| Compound | Case | Method | Result |
|---|---|---|---|
| wz-ZnO with a cation-site Mg concentration of 16.7% | (0001) layer biaxially strained by +3%, one Zn40Mg8O48 quasirandom cell, no configurational averaging | r2SCAN+rVV10 | effective number of nearest neighbors of Zn 4.0; average first-shell bond length of Zn 1.989 Å; effective number of nearest neighbors of Mg 4.0; average first-shell bond length of Mg 1.983 Å; effective number of nearest neighbors of O 4.0; average first-shell bond length of O 1.988 Å |
| zinc-doped tetragonal Hf0.5Zr0.5O2 (space group P42/nmc) with Zn on 3.12% of its cation sites and compensating vacancies on 1.56% of its O sites | no applied stress, one SQS realization with cell contents Zr16Hf15ZnO63 | r2SCAN+rVV10 | effective number of nearest neighbors of Zn 3.6; average first-shell bond length of Zn 1.969 Å; effective number of nearest neighbors of Hf 6.5; average first-shell bond length of Hf 2.131 Å; effective number of nearest neighbors of Zr 6.6; average first-shell bond length of Zr 2.152 Å |
| wz-ZnO with a cation-site Cd concentration of 25% | (0001) layer biaxially strained by -1%, one Zn36Cd12O48 quasirandom cell, no configurational averaging | r2SCAN+rVV10 | effective number of nearest neighbors of Zn 4.0; average first-shell bond length of Zn 1.967 Å; effective number of nearest neighbors of Cd 4.0; average first-shell bond length of Cd 2.171 Å; effective number of nearest neighbors of O 3.8; average first-shell bond length of O 1.998 Å |
| layered hexagonal (held flat) Zn0.67Mg0.33O with Ge on 2.08% of the cation sites and compensating vacancies on 2.08% of the cation sites | stress-free, one quasi-random Zn30Mg16GeO48 cell | r2SCAN+rVV10 | effective number of nearest neighbors of Zn 4.6; average first-shell bond length of Zn 2.031 Å; effective number of nearest neighbors of Mg 4.8; average first-shell bond length of Mg 2.026 Å; effective number of nearest neighbors of Ge 4.7; average first-shell bond length of Ge 1.847 Å |